First-principles data

crystal; symmetry; theory; result
Cd3Li; I4/mmm; GGA-PBEsol; volume 19.0 Å³ per atom
Pb2RuZr6; P-62m; GGA-PBEsol; "logarithmic mean energy of the phonons that couple 11.7 meV; London penetration depth without defects 76 nm; coherence length without defects 32 nm; spread of the superconducting gap over the Fermi surface 38 %; product of λ and the phonons' mean square energy 176 meV²"